revPBE run on In3GaS4 [Cmmm] finished: density of states within about 0.2 eV of the Fermi level = 0.340 states/eV per atom
LDA run on CsCl-type AuZn finished: density of states within about 0.2 eV of the Fermi level = 0.239 states/eV per atom